DFT results

r²SCAN run on GaHf2O4 [Pm] finished: density = 8.57 g/cm³, energy above competing phases = 93 meV/atom, cohesive energy = 7.01 eV/atom, states at Fermi level = 0.06 per eV per atom
r²SCAN run on CdZnTe2 [I-42d] finished: volume = 31.7 Å³/atom
GGA-PBEsol run on Nb4Mn6NiBe [P-3m1], (0001) surface, no spin finished: surface energy = 3.26 J/m2
r²SCAN run on Sc10ZrO2N10 [C2/m] finished: formation energy = -2.35 eV/atom
r²SCAN run on La2Mg3N4 [I4/mmm] finished: net magnetic moment = 0.00 μB/atom
r²SCAN run on SrNb2O5 [P2_1] finished: density = 5.47 g/cm³, energy above competing phases = 16 meV/atom, cohesive energy = 6.62 eV/atom, states at Fermi level = 0.10 per eV per atom
HSE06+D3 run on Y2FeS5 [P-1] finished: theoretical least direct gap = 0.73 eV, density = 4.42 g/cm³
r²SCAN run on Ti6Cr6SnGe5 [P2_1/m] finished: shear modulus = 70 GPa, Young's modulus = 174 GPa